First-principles data

CCSD(T)//ωB97X-D3(BJ) predicts that the gas-phase dissociative electron attachment e⁻ + HNEtMe → C2H5⁻ + NHMe (parent molecule: ethylmethylamine) (remark: not checked against measurements) has a thermochemical threshold at 0 K of 3.68 eV.
ωB97M-V//ωB97X-D3(BJ) predicts that the gas-phase dissociative ionization e⁻ + Se(vinyl)2 → Se(vinyl) + C2H3⁺ + 2 e⁻ (remark: not checked against measurements) has a thermochemical threshold at 0 K of 11.44 eV.
B2GP-PLYP-D3(BJ)//ωB97X-D3(BJ) gives the gas-phase dissociative electron attachment e⁻ + PH2(OMe) → PH(OMe) + H⁻ (remark: not checked against measurements) a thermochemical threshold at 0 K of 2.69 eV.
ωB97M-V//ωB97X-D3(BJ) predicts that the gas-phase ion-pair formation e⁻ + SiMe3(CH2tBu) → SiMe2(CH2tBu)⁺ + CH3⁻ + e⁻ (remark: not checked against measurements) has a thermochemical threshold at 0 K of 9.67 eV.